First-principles data

β-Si3N4(0001) with 6.0 OH and 6.0 NH per nm², In atom (bonded to 3 C, and to O of the surface) of intact adsorbed InMe3, coverage 0.67 per nm²
functional: HSE06 ΔSCF on r2SCAN+rVV10 geometries
remark: its lab check passed, but had no case like this; the surface is metastable, as it has a lower form; its calibration, in a metal, may not carry over
In 3d5/2 binding energy (referenced to the vacuum level of the adsorbate-free surface, calibrated to one measured line): 449.51 eV